Computed values

r2SCAN meta-GGA gives Ti2SnC (space group P-6m2) a mean atomic volume of 14.9 Å³ per atom. r2SCAN, from the Fermi surface gives MgHfBi (space group I4/mmm) an average Drude plasma frequency of 3.80 eV.